Calculated properties

Q: What does HSE06 give for an Al substitutional on Si paired with a vanadium substitutional on Si in 4H-silicon carbide (4H polytype, charge -1, spin 1/2, on the hexagonal site of Si and the quasi-cubic site of Si, about Cs symmetry, nucleus: C with 2 Si at 1.84 Å, 1 V at 1.92 Å and 1 Al at 2.00 Å, 1.92 Å from the atom with the most spin)?
A: The isotropic HFCC for ¹³C is -22.8 MHz, the b(¹³C) (where A∥ = a + 2b) is -2.13 MHz, the Voronoi atomic spin population ρ is -0.026 electrons, the Ns↑ − Ns↓ in the atom's PAW sphere is -0.004 electrons and the local p-channel spin population (PAW-sphere projection) is -0.025 electrons.

Task: estimate the PBEsol on HSE06 geometries result for a substitutional Ag impurity (AgC) in C (carbon) (space group Fd-3m) (charge -2, spin 1/2, about Cs symmetry, nucleus: C with 4 C at 1.52 to 1.55 Å, 2.32 Å from the atom with the most spin, mean of 2 alike).
Answer: isotropic HFCC for ¹³C 32.2 MHz, b(¹³C) (where A∥ = a + 2b) 3.02 MHz and Voronoi atomic spin population ρ 0.027 electrons